DFT results

rev-vdW-DF2 predicts that Rh(100) with adsorbed PO has a shortest bond from adsorbate P to surface Rh of 2.35 Å and a O-P bond length within the adsorbate of 1.49 Å.